Calculated properties

a-InGaZnO4 (cooling rate 270 K/ps), Ga atom (bonded to 4 O; 3.60 Å from the defect) at an O vacancy holding one H (charge -1; as H on metal; the missing O was bonded to 2 In and 2 Ga; nearest metals Ga at 1.8 Å, Ga at 2.3 Å, In at 2.5 Å, Zn at 3.4 Å and In at 3.5 Å)
functional: DFT-r2SCAN
remark: not checked against measurements; a learned potential made the glass; the structure isn't a minimum in HSE06; it may ionize in a larger cell; metals trap two of the electrons, and in HSE06 such forms are almost never as stable as charge +1; includes a lasting rearrangement of the glass; without the cell's charged background, about 0.2 eV higher per unit of positive charge; with the core hole its sign may differ
initial-state Ga 1s binding-energy shift (relative to its element's mean in the defect-free film): -0.09 eV
initial-state Ga 1s binding-energy shift (relative to the same atom without the defect): -0.25 eV